Formula & Space group & System & Method & Remark & ΔE_f [eV] \\
\hline
WZn6 & Fm-3m & neutral W vacancy, 28-atom cell, Zn-rich & HSE06 & doubtful: it includes the strain energy of another functional's geometry & 2.58 \\
MgCu₆Si₂ & P4/mmm & V_Si (q = 0) defect, 36 atoms per supercell, pure elements as reference & HSE06 & doubtful: it includes the strain energy of another functional's geometry & 0.84 \\
Li₄NbFe₃O₁₂ & P2 & Li_Fe (q = 0) defect (site 3 of 3), 40 atoms per supercell, pure elements as reference & HSE06 & not the ground state; doubtful: it includes the strain energy of another functional's geometry & 4.53 \\
Pb3Bi2S6 & P-1 & neutral S vacancy (site 1 of 7), 44-atom cell, from the pure elements & AM05 & doubtful: it includes the strain energy of another functional's geometry & 2.11 \\
Ta₂NbB₆ & P-31m & V_B (q = 0) defect, 27 atoms per supercell, pure elements as reference & TPSS & doubtful: it includes the strain energy of another functional's geometry & 0.00 \\
Ca3Au8Si3 & P-1 & neutral Si vacancy (5-fold site), 28-atom cell, from the pure elements & PET-OMat-S (machine-learned potential) & - & 0.73 \\
CuCd₂InSe₄ & Cm & Cd_In (q = 0) defect, 32 atoms per supercell, pure elements as reference & PBEsol+D3 & doubtful: it includes the strain energy of another functional's geometry & 0.58 \\
InAl3B4As8 & Cm & neutral As vacancy (site 1 of 8), 48-atom cell, from the pure elements & PBEsol & - & 0.44 \\
ZnAs₂ & I4₁22 & Hᵢ (q = 0) defect, 24-atom simulation cell, Zn-rich chemical potentials & PBEsol & doubtful & 0.97 \\
2H-CrS₂ & - & V_Cr (q = 0) defect, 24-atom simulation cell, Cr-rich chemical potentials & PET-OMat-S (machine-learned potential) & doubtful: it includes the strain energy of another functional's geometry & 5.02 \\
HfTiSi & Pnma & neutral Ti interstitial, 24-atom cell, from the pure elements & LDA & doubtful: it includes the strain energy of another functional's geometry & 3.39 \\
Sr3Ca4 & I4/mmm & neutral Ca vacancy (next to 8 Ca and 6 Sr), 35-atom cell, Ca-rich & HSE06 & doubtful: it includes the strain energy of another functional's geometry & 0.69 \\
InN & I4/mmm & V_N (q = 0) defect, (001) biaxial strain ε = -2.4%, 32-atom cell, In-rich limit & PET-OMat-S (machine-learned potential) & - & 1.70 \\
SrZr₂Pt₂ & I4/mmm & Ptᵢ (q = 0) defect, 25 atoms per supercell, pure elements as reference & r²SCAN & - & -0.65 \\
KLi₂F₃ & I4/mmm & V_F (q = 0) defect (4-fold site), 54 atoms per supercell, pure elements as reference & HSE06 & doubtful: it includes the strain energy of another functional's geometry & 6.95 \\
BaMg₂Ag₄ & I4/mmm & V_Ba (q = 0) defect, 28 atoms per supercell, pure elements as reference & HSE06 & doubtful: it includes the strain energy of another functional's geometry & 2.27 \\
RbK₃Na₂As₂ & P3m1 & V_Na (q = 0) defect (site 1 of 2), 32 atoms per supercell, pure elements as reference & r²SCAN & - & 1.30 \\
SnGe₄SiN₈ & F-43m & Ge_N (q = 0) defect (next to 3 Ge and 1 Si), 28 atoms per supercell, pure elements as reference & r²SCAN+D3(BJ) & - & 6.17 \\
TaSnSSe₃ & P3m1 & Sn_S (q = 0) defect, 24 atoms per supercell, pure elements as reference & LDA & doubtful: it includes the strain energy of another functional's geometry & 2.24 \\
GaAl3N2As2 & P3m1 & neutral As-on-Ga antisite, 32-atom cell, from the pure elements & PBEsol & - & 2.16 \\
Sc₃InS & Pm-3m & In_S (q = 0) defect, 40 atoms per supercell, pure elements as reference & r²SCAN+D3(BJ)-ATM & doubtful & 7.16 \\
VPt₁₂Au₃ & P4/mmm & v_Au (q = 0) defect (site 2 of 2), 32 atoms per supercell, pure elements as reference & PBEsol & - & 0.89 \\
CsAgF₃ & Cmmm & V_Cs (q = 0) defect, 30 atoms per supercell, pure elements as reference & optPBE-vdW & doubtful: it includes the strain energy of another functional's geometry & 5.42 \\
Pd₅CuGa₆ & C2/m & Cu_Pd (q = 0) defect (site 3 of 3), 36 atoms per supercell, pure elements as reference & HSE06 & doubtful: it includes the strain energy of another functional's geometry & 1.26 \\